r²SCAN run on SrTiO3(11-20) surface (space group R-3c), terminated by 2 O, with O beneath, from the bulk band edges finished: electron affinity = 4.12 eV; vs observed: SrTiO3 (Pm-3m): electron affinity 3.9 eV
HSE run on Rb4P2S6·6H2O(010) surface (space group P2_1/c), RbO-terminated, with SH2 beneath, from the bulk band edges finished: electron affinity = 0.99 eV
r²SCAN run on NiRhF6(01-12) surface (space group R-3), terminated by a half layer of F, with 2 F and NiRh beneath, from the bulk band edges finished: electron affinity = 8.07 eV
HSE run on tetragonal SrHfO3 (space group I4/mcm), (001) surface, ending in SrO over HfO2, from the bulk band edges finished: electron affinity = -0.64 eV
HSE run on BiTe2Br4(-111) surface (space group P-1), Br-terminated, with Br and Br beneath, from the bulk band edges finished: electron affinity = 5.61 eV
HSE run on double perovskite Ca2MgWO6(010) surface, O-terminated, with O beneath, from the bulk band edges finished: electron affinity = 3.19 eV
HSE run on rhombohedral LaGaO3(10-14) surface, O-terminated, with LaGaO beneath, from the bulk band edges finished: electron affinity = 1.96 eV
HSE run on Al2SeO6(100) surface (space group Pnnm), terminated by 2 O, with O beneath, from the bulk band edges finished: electron affinity = 4.56 eV
HSE run on CaV3O8(101) surface (space group C2/m), O-terminated, with O and 2 O beneath, from the bulk band edges finished: electron affinity = 5.43 eV
HSE run on ferroelectric LiTaO3(10-10) surface, O-terminated, with LiTaO beneath, from the bulk band edges finished: electron affinity = 3.38 eV
r²SCAN run on Ce2N2Se(01-11) surface (space group P-3m1), N-terminated, with Ce beneath, from the bulk band edges finished: electron affinity = 3.90 eV
HSE run on SiAsSe3 (space group R-3), (0001) surface, ending in 3 Se over Si, from the bulk band edges finished: electron affinity = 3.74 eV